Computed values

We ran HSE on a C-on-Al substitution next to a Ga-on-Al substitution in corundum (alumina) (charge 0, spin 1/2, about C1 symmetry, nucleus: O with 1 C at 1.39 Å and 3 Al at 1.97 to 2.18 Å, 1.39 Å from the atom with the most spin) (remark: this charge is never the stable one) and found that its ¹⁷O HFC principal value Aii (lowest in magnitude) is 0.71 MHz, its ¹⁷O A-tensor eigenvalue of intermediate magnitude is -2.22 MHz, its ¹⁷O A-tensor eigenvalue of largest magnitude is -42.0 MHz and its A_iso^core(¹⁷O) is 8.24 MHz. When an Ir-on-Zr substitution in monoclinic zirconia (charge +1, spin 1, about C1 symmetry, nucleus: O with 1 Ir at 1.98 Å and 2 Zr at 2.20 to 2.22 Å, 1.98 Å from the atom with the most spin) is calculated with HSE (remark: the ground state is unsure), the ¹⁷O HFC principal value Aii (lowest in magnitude) is 3.62 MHz, the ¹⁷O A-tensor eigenvalue of intermediate magnitude is 5.14 MHz, the ¹⁷O A-tensor eigenvalue of largest magnitude is -23.9 MHz and the A_iso^core(¹⁷O) is 6.75 MHz.